DFT results

We ran MACE-MPA-0 (machine-learned potential) on orthorhombic CoCu2Ni (Pmm2, No. 25) (-1% axial strain in the [100] direction) and found that its V/N is 11.4 Å3/atom.
We ran vdW-DF-cx on trigonal SSe3Zr2 (P-3m1, No. 164) (P-3m1 configuration, 12% heteroatomic pairs) (remark: doubtful: it includes the strain energy of another functional's geometry) and found that its formation enthalpy is -1.44 eV/atom.